Simulation summary

formula; space group; method; calculated least direct gap [eV]
Cs4CdGa12Bi6P4; I-43m; HSE06; 0.84